First-principles data

Ta2NiCa2O8 (space group C2/c) by r²SCAN+U -> average Bader volume of Ca 11.3 Å³, average Bader volume of Ni 9.6 Å³, average Bader volume of Ta 9.6 Å³, average Bader volume of O 13.2 Å³
C11H21NO7 (space group P21) by r²SCAN+rVV10 -> average Bader volume of C 7.1 Å³, average Bader volume of H 5.2 Å³, average Bader volume of O 16.9 Å³, average Bader volume of N 12.1 Å³
C5H8NO4Tl (space group P21) by r²SCAN+rVV10 -> average Bader volume of Tl 30.6 Å³, average Bader volume of C 6.6 Å³, average Bader volume of O 16.3 Å³, average Bader volume of N 12.6 Å³, average Bader volume of H 4.9 Å³
LiAg2AuBr6 (space group P1) by r²SCAN+rVV10 -> average Bader volume of Li 4.0 Å³, average Bader volume of Ag 20.5 Å³, average Bader volume of Au 20.6 Å³, average Bader volume of Br 33.3 Å³